With r²SCAN+rVV10 on rescaled r²SCAN geometries, we obtain for interstitial S in Cu (Fm-3m) (under 1 bar each of H2S and H2, if no compound forms) (remark: not checked against measurements) a base-10 logarithm of the solid solubility of sulfur at 100 °C in atoms per matrix atom of -41.4, a base-10 logarithm of the solid solubility of sulfur at 400 °C in atoms per matrix atom of -24.0 and a base-10 logarithm of the solid solubility of sulfur at 800 °C in atoms per matrix atom of -15.8.

With PBE0-D3(BJ) on r²SCAN+rVV10 geometries, we obtain for the reaction Al-N + H2O → Al-OH + H-N of one molecule with one Al-N bond in a-Al₃O₃N (at the bond with the lowest transition state found) (remark: barely checked against measurements; a learned potential made the glass; probably about 0.2 eV too low, to judge by coupled cluster on molecules; the search is unsure in glasses with a metal; the molecule may have easier ways to react) an activation energy Ea from the lowest-energy pre-reaction state at the bond of 0.50 eV.

Calculations on a suspended 0.46 nm diameter [111]-oriented nanowire of Al₃Sc (Pm3̄m) (7 atoms per repeat, as Al5Sc2) with r2SCAN (remark: this method missed its lab check on elements' work functions; partly reconstructed from the ideal cut; magnetic here, unlike the bulk, perhaps spuriously) yield a WF of 3.56 eV.

With r2SCAN, we obtain for a free-standing 0.8 nm diameter [110] nanowire of PtAl (P213) (24 atoms per repeat, as Al12Pt12) a Fermi-level DOS per atom of 0.465 states/(eV atom).

Calculations on the reaction O-H* + HfCl4 → O-HfCl3* + HCl at a full inhibitor layer of butanethiol (bound by BuSH + OH* → C4H9S* + H2O; 3.3 per nm²), less one molecule per cell, on amorphous HfO₂ surface with an OH density of 6.7 nm⁻² (1.19 nm² cell) with ωB97M-V//r²SCAN+rVV10 (remark: not checked against measurements; one patch of a glass that a learned potential made) yield a ΔE_rxn (separated reactants → adsorbed products) of -1.32 eV.

Calculations on the reaction Hf(NMe2)4 → C8H23HfN4* + H* (by C-H scission; Hf(NMe2)4 = tetrakis(dimethylamido)hafnium) on clean (110) facet of W (1.13 nm² cell) with RPBE//r²SCAN+rVV10 (remark: r2SCAN+rVV10 missed its lab check on barriers) yield an Ea from the adsorbed state of 0.41 eV and a transition-state energy relative to the separated reactants of 0.22 eV.

Calculations on Si–N bond cleavage in SiF₃-N(SiH₃)₂ (silicon nitride cluster model) via acid hydrolysis with aqueous H₃O⁺ (3 further explicit waters, etchant at 1 mol/L, associative path) with B3LYP-D4/C-PCM (remark: this method missed its lab check; ωB97M-V's Si-N barriers are far below those from measured etch rates) yield a ΔG at 25 °C from the lower to the upper of the two points defining the ωB97M-V barrier of 68.4 kJ mol⁻¹.

With HSE06 on r²SCAN geometries, we obtain for an In atom (bonded to 6 O; 2.68 Å from the defect) at interstitial H (charge +1; as a hydroxyl; nearest metals Zn at 2.4 Å, In at 2.6 Å, Ga at 2.6 Å, In at 2.7 Å and In at 2.8 Å) in non-crystalline In–Ga–Zn oxide with [In]:[Ga]:[Zn] = 10:1:1 (remark: such values missed their lab check, which had only other elements; a learned potential made the glass) a ¹¹⁵In nuclear quadrupole coupling constant (C_Q) of 167 MHz.

With optB88-vdW//rev-vdW-DF2, we obtain for NH₂NH/Ir(111) (methylcyclopentadienyl precoverage 1.2 nm⁻²) (1.61 nm² cell) (remark: the same calculation in rev-vdW-DF2 missed its lab check on clean surfaces; the clean surface's cell may differ in width) a ΔE_ads relative to the clean surface (positive = weaker adsorption) of 0.33 eV.

With DD-r²SCAN, we obtain for a vacancy of Si next to interstitial H in diamond cubic Si (Fd-3m) (in its lowest form at each charge) a (0/+1) charge transition level above the VBM of 0.17 eV, a dε(+1/0)/dP, referenced to the VBM of -33 meV/GPa and a pressure derivative of the (+1/0) level depth below the conduction-band minimum of 16 meV/GPa.

With B2GP-PLYP-D3(BJ)//ωB97X-D3(BJ), we obtain for the I⁻ + MgCl⁺ ion-pair channel of gas-phase MgClI under electron impact (remark: not checked against measurements) a thermochemical onset at 0 K of 8.20 eV.

With LAK on r²SCAN geometries, we obtain for an O atom (bonded to 4 Ga; 3.69 Å from the defect) at interstitial H (charge -1; as H on metal; nearest metals Ga at 1.5 Å, Ga at 2.9 Å, Ga at 2.9 Å, Ga at 3.0 Å and Ga at 3.3 Å) in amorphous Ga₂O₃ (remark: such values missed their lab check; a learned potential made the glass; usually not the lowest form at this charge) a ¹⁷O quadrupole coupling constant (C_Q) of -4.33 MHz.

With ωB97M-V//ωB97X-D3(BJ), we obtain for dissociative electron attachment to gas-phase SiH₃(NC₄H₈) forming NC₄H₈⁻ and SiH₃ (ligand: pyrrolidino) (remark: not checked against measurements) a thermochemical onset at 0 K of 3.30 eV.

Calculations on the [11̄0] symmetric tilt grain boundary with (221) boundary plane in C11b WSi₂ with r2SCAN yield a largest interstitial void radius, measured to the nearest nucleus of 2.07 angstrom.

Calculations on Cl_O in an amorphous-SiO₂ stack between Mo(110) electrodes carrying 1.8×10¹⁴ additional O per cm² (2.0 Å from the electrode's outer plane at interface 1, at a site bonded to 2 Mo + 1 Si, 8.9×10¹³ per cm²) with LAK (remark: one site in one model; the defect moves or rebonds away from this site; includes another atom's leaving its site; includes a wider rearrangement of the stack; not checked against measurements) yield a formation energy at the Fermi energy of the electrode, using Cl₂ and O₂ molecules as chemical potential references of 1.72 eV.

With PBEsol, we obtain for B-doped layered hexagonal Al₀.₇₅Sc₀.₂₅N (8.33% of cation sites, layers held flat) (clamped to the wurtzite phase's (0001) plane at -2% biaxial strain, one quasi-random Al32Sc12B4N48 cell) (remark: not checked against measurements) an a lattice parameter of 3.147 angstrom and a lattice parameter c of 4.651 angstrom.